Σ3 (112)[11̄0] symmetric tilt grain boundary in fluorite CoSi₂ with Mn at the Si site, 2.89 solutes per nm² of boundary / PBEsol + Landauer transport (remark: the same calculation in r2SCAN missed its lab check on pure metals' clean boundaries; what a magnetic solute adds depends strongly on the functional; may not be converged) / specific resistance added to the clean boundary's 0.4 fΩ m² / specific resistance 2.01 fΩ m² / mean electron reflection probability 62.1 % / Landauer conductance per area 0.3097 ×10¹⁵ S/m²
H loss from adsorbed NH₃ to give NH₂* and H* on Rh(211) after preadsorption of 1.7 C5H5 per nm², simulation cell of 1.78 nm² in the surface plane / r²SCAN+rVV10//rev-vdW-DF2 (remark: not checked against measurements; the search may have missed a lower arrangement of the layer; the slab's lower magnetic state isn't used) / reaction energy (each species adsorbed separately) -0.59 eV